| Formula | Symmetry | Functional | Remark | Energy of formation [eV/atom] | expt. |
|---|---|---|---|---|---|
| Ti2AlSi2 | Immm | MACE-MPA-0 (machine-learned potential) | - | -0.56 | - |
| fluorite titania | Fm-3m | MS1 | - | -2.97 | TiO2 (phase not stated): formation enthalpy -944.7 kJ/mol (298 K) |
| trigonal In2Al4As3Sb3 | P3m1 | PBEsol | - | -0.18 | - |
| trigonal Cu2ZnO3 | P-3m1 | PBEsol | - | -0.76 | - |
| triclinic Ag4TeSe2 | P1 | HSE06 | doubtful: it includes the strain energy of another functional's geometry | -0.08 | - |
| tetragonal Ir8Li3ZnGe4 | I4/mmm | PBEsol | - | -0.24 | - |
| tetragonal VMoCo8 | P4/m | r²SCAN | doubtful | 0.03 | - |
| trigonal Ga3Al3P4N2 | P3m1 | PBEsol+SOC | - | -0.44 | - |
| rhombohedral La2PbHfO6 | R3 | RPA@r2SCAN | - | -3.12 | - |
| monoclinic Ba5BiPO2 | Cm | SevenNet-0+D3(BJ) (machine-learned potential) | - | -1.71 | - |
| trigonal VPbGe | P3_112 | MS1 | doubtful: it includes the strain energy of another functional's geometry | 0.24 | - |
| CaNi2Pd2Pb6 | Amm2 | HSE06 | doubtful: it includes the strain energy of another functional's geometry | -0.18 | - |